Computed values

- Ba2 Cu4 Ga1 Ge3 in P-4m2: r2SCAN ⟨V_Bader⟩(Ba) 24.5 Å³, ⟨V_Bader⟩(Cu) 16.5 Å³, ⟨V_Bader⟩(Ga) 18.8 Å³, ⟨V_Bader⟩(Ge) 22.1 Å³
- C7H5NOS in P-1: r2SCAN+rVV10 ⟨V_Bader⟩(C) 10.0 Å³, ⟨V_Bader⟩(H) 5.7 Å³, ⟨V_Bader⟩(O) 17.6 Å³, ⟨V_Bader⟩(N) 14.1 Å³, ⟨V_Bader⟩(S) 23.6 Å³